Ge dangling bond (backed by two O and one Ge) with P in place of the Ge near the interface of GeO2 on Ge(001) (model 2), 1.2 Å from interface 1 on the amorphous GeO2 side | TASK (remark: one site in one model; shallow levels aren't counted) | stable charge across the gap of Ge: 0.00 e
N≡Ge3 in place of •Ge≡Ge3 near the (001) Ge/SiO2 interface, at a depth of 1.0 Å in the Ge from interface 2 | hybrid DFT (HSE06) (remark: one site in one model; shallow levels aren't counted) | stable charge across the gap of Ge: 0.00 e